Calculated properties

Task: estimate the r2SCAN result for Pr2CuSi [P21/m].
Answer: B0 61 GPa

Task: estimate the r2SCAN result for FeZrF6 [R-3].
Answer: B0 8 GPa

Task: estimate the r²SCAN+rVV10 result for LiSn4Se5 [C2/m].
Answer: B0 51 GPa

Q: What does r2SCAN give for BaTiTeO6 [P312]?
A: The B0 is 97 GPa.

Q: What does r²SCAN+U give for ErCu6O8Cl [Fm-3m]?
A: The B0 is 156 GPa.

Task: estimate the r2SCAN result for Sc2ZrN3 [P-3m1].
Answer: B0 228 GPa

Q: What does PBEsol give for Sc2Mo [P4/nmm]?
A: The B0 is 81 GPa.

Q: What does r²SCAN+rVV10 give for CaBi2Te4 [R-3m]?
A: The B0 is 31 GPa.

Q: What does PBEsol give for shirokshinite (KNaMg2Si4O10F2)?
A: The B0 is 66 GPa.

Task: estimate the r2SCAN result for Ba3Tm4O9 [R3].
Answer: B0 121 GPa

Q: What does r2SCAN give for Mg2Cu3Ge [P63/mmc]?
A: The B0 is 104 GPa.

Task: estimate the r²SCAN+rVV10 result for BaPd3Sb2 [C2/m].
Answer: B0 74 GPa

Q: What does r²SCAN+rVV10 give for Ag2ZnSnS4 [I-42m]?
A: The B0 is 65 GPa.

Task: estimate the r2SCAN result for Zr2Ni6Cu [C2/m].
Answer: B0 190 GPa

Task: estimate the r2SCAN result for LaGaBi2 [P6/mmm].
Answer: B0 56 GPa

Q: What does r2SCAN give for CaC2O4 (calcium oxalate) [Pmna]?
A: The B0 is 52 GPa.